compound & symmetry & functional & remark & result \\
\hline
tetragonal manganese chromium tantalum nitride (MnCrTa$_{2}$N$_{2}$) & P4mm, No. 99 & r²SCAN & - & volume per atom 12 A^3/atom \\
BaFeN & Cmcm & r²SCAN & not an altermagnet & spin polarisation of the current along its most favourable direction 0.00 %; maximum altermagnetic spin splitting 0.00 eV; average altermagnetic spin splitting 0.000 eV \\